Simulation summary

With HSE06 on r²SCAN geometries, we obtain for an O atom (bonded to 3 Ga; 3.76 Å from the defect) at an O vacancy holding one H (charge +1; as H on metal; the missing O was bonded to 1 Ga and 2 Zn; nearest metals Ga at 1.6 Å, Zn at 2.0 Å, Zn at 2.1 Å, Zn at 3.4 Å and Ga at 3.6 Å) in amorphous InGaZnO₄ with a low mass density of 5.24 g cm⁻³ (remark: such values missed their lab check; a learned potential made the glass) a nuclear quadrupole coupling constant C_Q of ¹⁷O of 4.41 MHz.